Calculated properties

BaGa2Al4, (110) film, about 9 Å thick (on the ordered crystal's own axes), with Si for the outermost Ga by MS-B86bl => work function Φ 3.81 eV
tetragonal CaLa2Pt2 [P4/mbm] by r2SCAN => formation energy from the elements -1.03 eV per atom